{"compound": "SbS2", "space_group": "C2/m", "method": "r2SCAN+D3(BJ)", "mean atomic volume [Å^3/atom]": 23.2}
{"compound": "rhombohedral CaBi2O4 (calcium bismuth oxide)", "space_group": "R-3m, #166", "system": "2D sheet, 1 layer", "method": "rev-vdW-DF2", "ionization potential [eV]": 4.74}
{"compound": "NbTa4Mo4", "space_group": "Imm2", "method": "r2SCAN+D3(BJ)", "mean atomic volume [Å^3/atom]": 16.6}
{"compound": "hexagonal intermetallic SrZn5", "space_group": "P6/mmm, #191", "system": "potassium atom occupying a strontium lattice site, 1 in 6", "method": "r2SCAN+D3(BJ)", "DOS within ~0.4 eV of EF [states/eV per atom]": 0.358}
{"compound": "tetragonal Ta2NbSb (tantalum niobium antimonide)", "space_group": "P42/mmc, #131", "system": "titanium atom occupying a niobium lattice site, 1 in 8", "method": "r²SCAN", "lattice parameter a [angstrom]": 5.285, "cell parameter along the c axis [angstrom]": 5.241, "mean dopant–neighbour distance over the 14 closest atoms [angstrom]": 3.058, "atomic volume change ΔΩ/Ω0 [%]": -0.174}
{"compound": "trigonal CaYCu2Ge2 (calcium yttrium copper germanide)", "space_group": "P-3m1, #164", "method": "HSE06", "remark": "doubtful: it includes the strain energy of another functional's geometry", "formation energy [eV per atom]": -0.62}
{"compound": "triclinic intermetallic Fe8Pt6CoPd", "space_group": "P-1, #2", "method": "r²SCAN", "magnetic moment per atom [μ_B/atom]": 1.87}
{"compound": "cubic In4Bi3Sb (indium bismuth antimonide)", "space_group": "P-43m, #215", "method": "r²SCAN", "mean atomic volume [Å^3/atom]": 37.7}
{"compound": "orthorhombic NbMoS2Se2", "space_group": "Imm2, #44", "method": "optB88-vdW", "remark": "doubtful: it includes the strain energy of another functional's geometry", "formation energy [eV per atom]": -0.94}
{"compound": "Nb3Si2", "space_group": "P4/mbm", "method": "HSE12s", "DOS within ~0.4 eV of EF [states/eV per atom]": 0.446}
{"compound": "Na3LiWO5", "space_group": "P-1", "system": "(100) surface, 10.4 Å film", "method": "r2SCAN+D3(BJ)", "ionization potential [eV]": 3.47}
{"compound": "hexagonal Ti2C (dititanium carbide)", "space_group": "P-62m, #189", "method": "HSE06", "remark": "doubtful: it includes the strain energy of another functional's geometry", "formation energy [eV per atom]": -0.45}
{"compound": "Sn3ZnO4", "space_group": "Amm2", "system": "sheet, 1 layer", "method": "BEEF-vdW", "remark": "doubtful: it includes the strain energy of another functional's geometry", "formation energy [eV per atom]": -1.22}
{"compound": "hexagonal V4ZnGeC2", "space_group": "P-6m2, #187", "system": "(11-20) surface, 7.3 Å film", "method": "r2SCAN+rVV10", "γ_surf [J/m2]": 2.88}
{"compound": "tetragonal intermetallic Ti2Ni9Zn", "space_group": "P4/mmm, #123", "system": "neutral zinc monovacancy, 48-atom cell", "method": "r²SCAN", "mean radial shift ⟨Δr⟩ of the defect's first neighbours (negative if inward) [angstrom]": -0.052, "maximum host-atom displacement [angstrom]": 0.064}
{"compound": "rhombohedral LaYGeSe", "space_group": "R3m, #160", "method": "r²SCAN", "DOS within ~0.4 eV of EF [states/eV per atom]": 0.264}